{"formula": "ordered GaSe₀.₅S₀.₅", "sg": "#156", "case": "uniaxial [11̄00] strain of +0.5%", "xc": "HSE06+D3(BJ)", "min. optical phonon freq. at Γ (imag. as negative) [cm⁻¹]": 24.37}
{"formula": "In₂Ga₄NP₄As", "sg": "#1", "case": "under biaxial strain of +0.5% in the (100) plane", "xc": "DFT (r2SCAN)", "min. optical phonon freq. at Γ (imag. as negative) [cm⁻¹]": 69.11}
{"formula": "NaAlS₂", "sg": "#15", "xc": "DFT (PBEsol)", "min. optical phonon freq. at Γ (imag. as negative) [cm⁻¹]": 94.85, "orientationally averaged electronic relative permittivity ε_r,∞": 4.286, "long-wavelength index of refraction (isotropic average)": 2.070}
{"formula": "ordered In₀.₅Ga₀.₅Sb", "sg": "#26", "xc": "DFT (r2SCAN)", "min. optical phonon freq. at Γ (imag. as negative) [cm⁻¹]": 33.40, "average lattice thermal conductivity at 300 K [W/m·K]": 12.84, "Tr(κ_L)/3 at 300 K with zero isotopic mass variance [W/m·K]": 12.94, "observed": "In0.5Ga0.5Sb (alloy, F-43m): thermal conductivity 0.053 W/(cm K) (polycrystal, 300 K)"}
{"formula": "NiIn₂", "sg": "#140", "xc": "DFT (PBEsol)", "min. optical phonon freq. at Γ (imag. as negative) [cm⁻¹]": 87.90}
{"formula": "Mg2Y3Ag", "sg": "P4/mmm", "xc": "hybrid DFT (HSE06)", "min. optical phonon freq. at Γ (imag. as negative) [cm⁻¹]": 73.47}
{"formula": "Ni₂PtAg₃Bi₆", "sg": "#148", "case": "under biaxial strain of -0.5% in the (0001) plane", "xc": "DFT (r2SCAN)", "min. optical phonon freq. at Γ (imag. as negative) [cm⁻¹]": 54.70}
{"formula": "antiperovskite Cr₃PtN", "xc": "BEEF-vdW", "remark": "not the ground state; doubtful", "min. optical phonon freq. at Γ (imag. as negative) [cm⁻¹]": -99.27}
{"formula": "TiNb₂Mn₃", "sg": "#123", "case": "uniaxial [100] strain of -1%", "xc": "DFT (r2SCAN)", "min. optical phonon freq. at Γ (imag. as negative) [cm⁻¹]": 102.4}
{"formula": "TiMoRuPt", "sg": "#40", "xc": "DFT (PBEsol)", "min. optical phonon freq. at Γ (imag. as negative) [cm⁻¹]": 34.96}
{"formula": "SnS₂", "sg": "#58", "case": "with the lattice vectors of PbS₂", "xc": "optB88-vdW", "min. optical phonon freq. at Γ (imag. as negative) [cm⁻¹]": -91.86}
{"formula": "TaS₂", "sg": "#166", "xc": "r2SCAN+rVV10", "min. optical phonon freq. at Γ (imag. as negative) [cm⁻¹]": 223.3}
{"formula": "Rb3ClBr2", "sg": "P-3m1", "case": "on the lattice of Cs3ClBr2", "xc": "DFT (LDA)", "min. optical phonon freq. at Γ (imag. as negative) [cm⁻¹]": 40.24}
{"formula": "Se", "sg": "#12", "case": "at a pressure of 4 GPa", "xc": "rVV10", "min. optical phonon freq. at Γ (imag. as negative) [cm⁻¹]": -106.9}
{"formula": "HfS₂", "sg": "#62", "xc": "DFT (r2SCAN)", "min. optical phonon freq. at Γ (imag. as negative) [cm⁻¹]": 43.98}
{"formula": "Mg₂EuAs₂", "sg": "#164", "case": "under biaxial strain of -1% in the (0001) plane", "xc": "DFT (PBEsol)", "min. optical phonon freq. at Γ (imag. as negative) [cm⁻¹]": 105.7}